First-principles data

## Br$_{3}$H$_{3}$SSn in #26
r2SCAN + SOC results
spin-splitting energy ΔE (VB): 0.00 meV
VB spin-splitting coefficient α: 0.20 eV Å
spin-splitting energy ΔE (CB): 38 meV
conduction-band spin-splitting coefficient α: 0.62 eV Å

## As$_{3}$O$_{2}$Sc$_{4}$Sr$_{2}$ in #139
r2SCAN meta-GGA results
average volume of strontium atoms by Bader partitioning: 19.9 Å3
average volume of scandium atoms by Bader partitioning: 11.2 Å3
average volume of arsenic atoms by Bader partitioning: 35.6 Å3
average volume of oxygen atoms by Bader partitioning: 13.9 Å3

## MnNi$_{2}$ in #141
r2SCAN meta-GGA results
shear modulus of elasticity: 85.1 GPa
Young's modulus of elasticity: 220 GPa
Poisson's coefficient ν: 0.29
mass per unit volume: 8.29 g/cm³
bulk modulus: 174 GPa
elastic anisotropy (universal index): 1.5

## TiAgAuZn in F-43m
r2SCAN meta-GGA results
electron occupation of the 3d subshell per titanium atom: 3.1
DOS-weighted average of E − E$_{F}$ over occupied Ti 3d states: -1.80 eV
electron occupation of the 4d subshell per silver atom: 9.8
DOS-weighted average of E − E$_{F}$ over occupied Ag 4d states: -5.40 eV
electron occupation of the 5d subshell per gold atom: 9.6
DOS-weighted average of E − E$_{F}$ over occupied Au 5d states: -5.26 eV

## Sb$_{2}$SrZn$_{2}$ in #164
r2SCAN+rVV10 results
strontium 4d density of states at the Fermi energy per eV per strontium atom: 0.001
zinc 3d density of states at the Fermi energy per eV per zinc atom: 0.001
antimony 5s density of states at the Fermi energy per eV per antimony atom: 0.001
antimony 5p density of states at the Fermi energy per eV per antimony atom: 0.018

## BaCu$_{4}$O$_{17}$P$_{4}$V in #90
r2SCAN+U results
magnitude of the Cu quadrupole coupling constant: 60.1 MHz
highest zero-field quadrupole resonance frequency of the Cu nuclei: 30.0 MHz
V-site V$_{zz}$: 8.98 ×10²¹ V/m²
asymmetry parameter of the electric field gradient at V: 0.00
magnitude of the V quadrupole coupling constant: 11.3 MHz
highest zero-field quadrupole resonance frequency of the V nuclei: 2.42 MHz

## Er$_{2}$NiSn$_{6}$ in #65
r2SCAN meta-GGA results
spectral reflectance R(λ) at 450 nm: 54 %
spectral reflectance R(λ) at 550 nm: 57 %
spectral reflectance R(λ) at 633 nm: 61 %
spectral reflectance R(λ) at 650 nm: 62 %

## GeNb$_{9}$Pt$_{4}$ in #140
r2SCAN meta-GGA results
niobium 4d density of states at the Fermi energy per eV per niobium atom: 0.94
platinum 5d density of states at the Fermi energy per eV per platinum atom: 0.36
germanium 4s density of states at the Fermi energy per eV per germanium atom: 0.016
germanium 4p density of states at the Fermi energy per eV per germanium atom: 0.076

## Zr2AlN in R-3m
r2SCAN meta-GGA results
bulk modulus B$_{0}$: 145 GPa

## CuGa$_{2}$NaSe$_{4}$ in #82
HSE06 hybrid DFT results
computed band-gap energy: 1.80 eV

## In$_{8}$Ni$_{4}$Y in #139
r2SCAN meta-GGA results
spectral position of the reflectivity minimum: 420 nm
reflectivity at the dip wavelength: 50 %

## Br$_{2}$F$_{6}$OsRb$_{3}$ in #164
r2SCAN meta-GGA results
magnitude of the Os spin magnetic moment with spin-orbit coupling: 1.37 μ_B